1. ZrPdBi [F-43m], element: Pd: DFT (r2SCAN) average screening-induced shift of the palladium 3d5/2 level 0.69 eV